First-principles data

formula & symmetry & system & functional & remark & result \\
\hline
silver tetrachloroaurate (AgAuCl4) & No. 15 & (001) in-plane biaxial strain of +2% & LDA & without LO-TO splitting & top zone-centre optical mode 334 cm⁻¹ \\
Rh7Ti & No. 225 & - & HSEsol & - & bulk modulus K 302 GPa \\